DFT results

| crystal | space group | system | method | closest boron–tellurium distance, charge state +1 [angstrom] | B off-site displacement, q = +1 [angstrom] | closest boron–tellurium distance, charge state -1 [angstrom] | B off-site displacement, q = -1 [angstrom] |
|---|---|---|---|---|---|---|---|
| Mg3CdTe4 | #215 | B-for-Cd substitution (BCd), ordered alloy | DD-RSH-CAM | 2.34 | 0.03 | 2.40 | 1.67 |